Computed values

Task: estimate the r2SCAN result for an O atom (neighbours Zn at 1.89 Å (which has 4 O), In at 2.08 Å (6 O), In at 2.10 Å (5 O); 2.71 Å from the defect) at an O vacancy with one H 2.1 Å away (charge 0; as H on metal; the missing O was bonded to 2 In and 1 Zn; the metals nearest to the vacant site are In at 2.1 Å, In at 2.1 Å, Zn at 2.4 Å, Zn at 3.6 Å and Zn at 3.6 Å) in amorphous InGaZnO4 of low density (5.53 g/cm³) (remark: not checked against measurements; a learned potential made the glass; the structure isn't a minimum in HSE06; it may ionize in a larger cell; this form is never the stable one in HSE06).
Answer: contact hyperfine parameter for O-17 -37.1 MHz, smallest-magnitude principal value of the ¹⁷O hyperfine tensor -29.9 MHz, ¹⁷O hyperfine principal value (intermediate in magnitude) -30.4 MHz and principal ¹⁷O hyperfine coupling constant of largest magnitude -51.0 MHz